- GaP (gallium monophosphide) (F-43m, no. 216), primary P recoil, [-0.08 -1 -0.75] knock-on in a 144-atom cell at 0 K, 4-fold coordinated by Ga, launched 33° from the vector to a bonded neighbour, initial line of flight passing 0.6 Å from the P atom 3.8 Å ahead: r²SCAN molecular dynamics greatest distance of the primary recoil atom from its original site for an initial kinetic energy of 6.91 eV 1.51 angstrom, greatest distance of the primary recoil atom from its original site for an initial kinetic energy of 9.95 eV 2.09 angstrom, greatest distance of the primary recoil atom from its original site for an initial kinetic energy of 11.9 eV 2.40 angstrom, greatest distance of the primary recoil atom from its original site for an initial kinetic energy of 14.3 eV 2.73 angstrom, greatest distance of the primary recoil atom from its original site for an initial kinetic energy of 17.2 eV 3.75 angstrom, greatest distance of the primary recoil atom from its original site for an initial kinetic energy of 18.8 eV 5.60 angstrom